[r²SCAN] cubic GaAl3As4 (P-43m), (310) surface (remark: perhaps lowered by a distortion): surface energy γ = 1.08 J m⁻²
[r2SCAN+rVV10] RuN3F2 (C2/m) (remark: with a line 74% as strong at 161 cm⁻¹): wavenumber of the most intense Raman band in the 120–400 cm⁻¹ region = 124 cm-1
[r²SCAN] orthorhombic TaNb5InSn (Pmm2): shear elastic modulus = 31 GPa, elastic modulus = 88 GPa
[r2SCANh] monoclinic TiTaO3N (P2_1): magnetic moment = 0.00 Bohr magnetons per atom